Calculated properties

interstitial C near the polar-face SiO₂/4H-SiC interfaces, model 3, d = 5.4 Å into 4H-SiC, interface 2, 4H-SiC (0001̄) (C face)/SiO₂, q = +2: bonded to 1 C + 2 Si, q = -2: bonded to 4 Si; HSE06 (remark: one site in one model; the defect moves or rebonds away from this site; its depth differs with its charge); net spin polarization N↑ − N↓ in charge state -2 0.00 μ_B; d_min of the C atom (bond to Si, q = -2) 1.795 Å; IAO charge of the C atom, charge state -2 -1.07 e